Calculated properties

| Crystal | Space group | Case | Method | Remark | Result |
|---|---|---|---|---|---|
| In2AlAs2Sb | P-3m1 | - | DFT-r2SCAN | - | formation energy from the elements -0.13 eV/atom |
| Sn₃GeS₄Se₄ | P2/m | - | rev-vdW-DF2 | - | volume per atom 23.9 Å³ per atom |
| C₁₈H₁₀Cl₂O₂S₂ | P-1 | pressure: 4.5 GPa | HSE06+D3(BJ) | doubtful | directional harmonic mean hole mass ⟨1/mh*⟩⁻¹ 2.639 mₑ |
| MnRh₅Co₂ | I4/mmm | - | MACE-MPA-0 (machine-learned potential) | - | lowest optical phonon frequency at Γ (imaginary shown as negative) 115.7 1/cm |
| Ga₅NPAs₃ | P1 | P1-type order, 45% pairs of dissimilar atoms | DFT-HSE06 | - | formation energy from the elements -0.37 eV/atom |
| NbMo₃Se₆Te₂ | P3m1 | (0001) in-plane biaxial strain of -1.6% | r²SCAN+D3(BJ) | - | volume per atom 21.5 Å³ per atom |
| CdMoIr₂ | P4/mmm | - | DFT-HSE06 | without LO-TO splitting | highest phonon wavenumber at q = 0 (without LO–TO splitting) 260 1/cm |
| Sc3FeS6 | R-3 | - | DFT-PBEsol | - | volume per atom 18.9 Å³ per atom |
| Nd₂Cu₂Cd | Immm | - | DFT-r2SCAN | - | net magnetization 1.45 μ_B/atom |
| TaWS₄ | P-6m2 | - | rev-vdW-DF2 | - | formation energy from the elements -1.07 eV/atom |
| TiCoAl | P-62m | - | DFT-r2SCAN | - | volume per atom 13.6 Å³ per atom |
| TiFePtZn | F-43m | - | MACE-MPA-0 (machine-learned potential) | - | stiffness matrix element C44 88.69 GPa; maximum phonon frequency at Γ (simulation cell) 235.0 1/cm; VRH Poisson's ratio 0.418; longitudinal sound velocity vl (polycrystalline) 4.364 km/s; shear sound speed (polycrystalline) 1.634 km/s; elastic Debye temperature θD 229.5 K |
| Mo6Al7 | R-3m | -1% uniaxial strain along [0001] | EAM (force field) | doubtful: it relaxed to a cell whose proportions differ from the given one's by over 8% | strain energy per atom 1.033 meV atom⁻¹; σ (uniaxial, tension positive) -2.022 GPa |
| Ti₂Co₃Al | R-3m | - | WC | - | mean density of states in a window of roughly ±0.2 eV centred on EF 0.930 states/eV per atom |
| LiInC | P63/mmc | - | HSE06@PBE | - | calculated bandgap 0.90 eV |
| Y₄PdAu₂Zn | R-3m | uniaxial [11-20] strain of +2% | DFT-r2SCAN | - | volume per atom 22.7 Å³ per atom |